{"compound": "Si₂CN₄", "space_group": "#41", "system": "biaxial ε∥ = +2.4%, (001) plane", "method": "PBE", "energy difference ΔE with respect to the unstrained lattice [meV per atom]": 19.49, "mean in-plane stress σ∥ (positive = tensile) [GPa]": 9.501}
{"compound": "ordered Mg₀.₂Zn₀.₈O", "space_group": "#119", "system": "-2.25% [001] uniaxial strain", "method": "r2SCAN", "energy difference ΔE with respect to the unstrained lattice [meV per atom]": 0.904, "uniaxial stress σ (positive in tension) [GPa]": -0.994}
{"compound": "CuCa₂O₂Cl₂", "space_group": "#139", "system": "biaxial ε∥ = -2.4%, (001) plane", "method": "PET-OMAD-S (machine-learned potential)", "energy difference ΔE with respect to the unstrained lattice [meV per atom]": 12.14, "mean in-plane stress σ∥ (positive = tensile) [GPa]": -5.690}
{"compound": "ordered Ga₀.₅Al₀.₅N", "space_group": "#6", "system": "biaxial ε∥ = +0.75%, (100) plane", "method": "PET-OMat-S+D3(BJ) (machine-learned potential)", "energy difference ΔE with respect to the unstrained lattice [meV per atom]": 1.629, "mean in-plane stress σ∥ (positive = tensile) [GPa]": 3.935}
{"compound": "2H graphite (C)", "system": "biaxial ε∥ = -0.5%, (0001) plane", "method": "LDA", "energy difference ΔE with respect to the unstrained lattice [meV per atom]": 1.965, "mean in-plane stress σ∥ (positive = tensile) [GPa]": -6.749}
{"compound": "Co₇Rh", "space_group": "#12", "system": "+2% [001] uniaxial strain", "method": "PET-OMat-S (machine-learned potential)", "energy difference ΔE with respect to the unstrained lattice [meV per atom]": 3.097, "uniaxial stress σ (positive in tension) [GPa]": 4.438}
{"compound": "Mn2FePtZn4", "space_group": "Pmmm", "system": "+2% uniaxial strain along [100], other dimensions held", "method": "PET-OMat-S (machine-learned potential)", "energy difference ΔE with respect to the unstrained lattice [meV per atom]": 3.367, "uniaxial stress σ (positive in tension) [GPa]": 3.727}
{"compound": "PtSe₂", "system": "free-standing 2D crystal, ε_biax = +3% in plane", "method": "PBE+SOC", "energy difference ΔE with respect to the unstrained lattice [meV per atom]": 18.89, "average in-plane stress (tensile positive) [N/m]": 2.401}
{"compound": "ordered Ge₀.₅Si₀.₅O₂", "space_group": "#65", "system": "-1.6% [100] uniaxial strain", "method": "rigid-ion Morse (force field)", "energy difference ΔE with respect to the unstrained lattice [meV per atom]": 2.566, "uniaxial stress σ (positive in tension) [GPa]": -5.896}
{"compound": "Sn₃Pb₃S₅Se", "space_group": "#8", "system": "biaxial ε∥ = -1.5%, (001) plane", "method": "LDA", "energy difference ΔE with respect to the unstrained lattice [meV per atom]": 3.848, "mean in-plane stress σ∥ (positive = tensile) [GPa]": -1.712}
{"compound": "La₂NCl₃", "space_group": "#72", "system": "biaxial ε∥ = -0.5%, (001) plane", "method": "PBE", "energy difference ΔE with respect to the unstrained lattice [meV per atom]": 0.354, "mean in-plane stress σ∥ (positive = tensile) [GPa]": -0.447}
{"compound": "Ti₂CN", "space_group": "#25", "system": "biaxial ε∥ = -1.2%, (100) plane", "method": "PET-OMat-S (machine-learned potential)", "energy difference ΔE with respect to the unstrained lattice [meV per atom]": 4.215, "mean in-plane stress σ∥ (positive = tensile) [GPa]": -5.791}